Simulation summary

Task: estimate the r²SCAN result for monoclinic CuAgBaSiTe4 (No. 9).
Answer: bulk modulus 34 GPa

Task: estimate the r²SCAN result for TlGe2Te3 (Imm2).
Answer: volume per atom 29.9 Å³/atom

Task: estimate the perturbation theory (r2SCAN) result for tetragonal SnBaGeAs2 (No. 105) (temperature: 300, bands: hse06, carriers: electrons, doping: 19).
Answer: electronic contribution to the dielectric constant as entered in AMSET 12.2

Q: What does HSE give for rhombohedral AlZnSbTe (No. 160)?
A: The magnetic moment is 0.00 μB per atom.

Task: estimate the r2SCAN+rVV10 result for tetragonal In2CsSb2 (No. 139).
Answer: E_f -0.40 eV/atom

Q: What does Boltzmann equation in r2SCAN give for orthorhombic Sn3Cd3Cu2Rb10Sb2 (No. 63) (temperature: 300)?
A: The directionally averaged lattice contribution to the thermal conductivity at 300 K (DFT, r2SCAN) is 0.35 W/mK, the r2SCAN Boltzmann-equation mean phonon linewidth relative to frequency at 300 K is 7.33 % and the coherence fraction κC/(κP + κC) at 300 K from r2SCAN BTE calculations is 45.74 %.

Task: estimate the Boltzmann transport in two models of scattering (r2SCAN's bands fitted to HSE06's, with spin-orbit coupling) result for monoclinic MgPb4Se5 (No. 12) (temperature: 600, bands: hse06, doping: 19).
Answer: two-signed Seebeck coefficient at 600 K 304 μV K⁻¹

Q: What does r²SCAN give for NaGaTe2 (Cmc21)?
A: The bulk modulus is 24 GPa.